DFT results

* K2Rh2GeO6 (C2/m): DFT (r2SCAN) field gradient Vzz (Ge) 5.28 ×10²¹ V/m², field gradient's asymmetry (Ge) 0.06, quadrupole coupling size (Ge) 25.0 MHz, highest NQR line (Ge) 4.17 MHz